First-principles data

wurtzite ZnO with Mg on 25% of the cation sites, with the dopants filling whole columns along c, stress-free, Zn36Mg12O48 cell, uniform polarization reversal through the layered hexagonal structure; LDA (remark: not checked against measurements); polarisation switching barrier: 76.3 meV per formula unit; ΔE(reversed − initial), same dopant site occupancy: 0.0 meV per formula unit